## SrBi2HfS4O2 [P1]
r2SCAN meta-GGA results
directionally averaged hole effective mass (harmonic mean): 0.993 m0

## LaCuO3 [Ama2], substitutional Hf impurity at the La site (HfLa), 1 of 6 replaced
DFT (PBEsol) results
calculated largest energy gap near the Fermi level: 0.843 eV
calculated energy gap between occupied and unoccupied states: 0.000 eV

## NbO [Pm-3m]
rev-vdW-DF2 results
mean density of states in a window of roughly ±0.4 eV centred on E_F: 0.420 states/eV per atom

## CaCl2 [P42/mnm], (101) surface, 10.4 Å film
vdW-DF results
ionization energy: 7.14 eV